Computed values

We ran HSE06@PBE on aluminum trichloride in No. 12 and found that its calculated lowest direct bandgap is 6.716 eV.
When the (110) surface of FeRu in P4/mmm (7.3 Å film) is calculated with LDA (remark: doubtful), the electronic DOS in a window of about ±0.2 eV centered on the Fermi energy is 1.554 states/eV per atom.
We ran LAK on the Co<sub>Ni</sub> defect in Al<sub>3</sub>CuNi in No. 156 (16.7% Co) (remark: doubtful: the k-mesh, or the interpolation on it, may be too coarse) and found that its electronic DOS in a window of about ±0.4 eV centered on the Fermi energy is 0.196 states/eV per atom.
We ran PBE on In<sub>3</sub>ScO<sub>6</sub> in No. 146 and found that its mean electronic dielectric constant ε<sub>∞</sub> is 4.873 and its directionally averaged long-wavelength refractive index is 2.208.